First-principles data

At the PBE level, Zn2MgO3 (No. 36) (ordered, space group Cmc21, 33% unlike pairs) (remark: doubtful: it includes the strain energy of another functional's geometry) shows a ΔE relative to the Cmc21 ordered structure (56% unlike pairs) of 2.423 meV/atom.